Calculated properties

1. FeCoPd4Ni5 (Cm, monoclinic), -1.5% biaxial strain in the (001) plane: DFT (PBEsol) longest Co–neighbour distance in the first coordination sphere 2.613 Å, out-of-plane strain normal to (001) 1.656 %
2. Fe2Co2Cu5Au3 (Cm), -0.5% biaxial strain in the (001) plane: DFT (PBEsol) longest Co–neighbour distance in the first coordination sphere 2.875 Å, out-of-plane strain normal to (001) 0.676 %
3. MnCo5Tl6 (Cmmm, orthorhombic), +2% biaxial strain in the (001) plane: DFT (PBEsol) longest Co–neighbour distance in the first coordination sphere 3.225 Å, out-of-plane strain normal to (001) -2.425 %
4. CoNiAl3 (Imm2, orthorhombic), +1% biaxial strain in the (100) plane: r2SCAN meta-GGA longest Co–neighbour distance in the first coordination sphere 2.445 Å, out-of-plane strain normal to (100) -0.674 %